DFT results

r²SCAN gives HfTi₄C₂N₃ in C2/m a formation enthalpy of -1.61 eV/atom.
MACE-MPA-0 (machine-learned potential) gives K2I3Br in C2/m a formation enthalpy of -1.16 eV/atom.
Experiment gives CaCO3 (limestone (calcite), R-3c) a formation enthalpy of -2.5017 eV/atom (298.15 K). GGA-PBEsol gives calcium carbonate-IIIb a formation enthalpy of -2.35 eV/atom.
vdW-DF-cx predicts that Fe₂NiZnN in P4/mmm (remark: doubtful: it includes the strain energy of another functional's geometry) has a formation enthalpy of -0.20 eV/atom.
HSE gives Zr₄Co in Ibam (remark: doubtful: it includes the strain energy of another functional's geometry) a formation enthalpy of 0.03 eV/atom.
PBEsol+D3 gives Li4OBrCl in Cmcm a formation enthalpy of -1.97 eV/atom.
PET-OMAD-S (machine-learned potential) gives Mg₄YPt₂ in P4₂/mnm a formation enthalpy of -0.63 eV/atom.
PET-MAD-S 1.6 (machine-learned potential) predicts that Hf₂IrSi₂ in Immm has a formation enthalpy of -0.98 eV/atom.
r²SCAN predicts that Sc₅AgSe₆S₂ in R3m has a formation enthalpy of -1.79 eV/atom.
PET-OMat-S (machine-learned potential) gives RuRh₂Pt in I4/mmm a formation enthalpy of -0.01 eV/atom.
MS-PBEl predicts that La₃RhZn₃SnGe in P-6 (remark: doubtful: it includes the strain energy of another functional's geometry) has a formation enthalpy of -0.66 eV/atom.
DFT-LDA gives ScIr₂Ga₄ in R-3m (remark: doubtful: it includes the strain energy of another functional's geometry) a formation enthalpy of -0.64 eV/atom.
optB88-vdW gives CoRhPtAl₄ in C2/m (remark: doubtful: it includes the strain energy of another functional's geometry) a formation enthalpy of -0.80 eV/atom.
r2SCAN+rVV10 predicts that BiIO₄ in Pca2₁ has a formation enthalpy of -0.93 eV/atom.
rVV10 predicts that SnPt₂SSe₅ in Cm has a formation enthalpy of -0.36 eV/atom.
r²SCAN predicts that Sr₂PtI in P2₁/m has a formation enthalpy of -1.30 eV/atom.